compound; space group; case; method; average H–O bond length (6 bonds of the defect H, 70-site supercell, single k-point) [angstrom]
hexagonal La2O3; P-3m1; Y–H complex (Y_La–H_i), charge state -1, Cs symmetry; HSE06 at r2SCAN's lattice; 2.568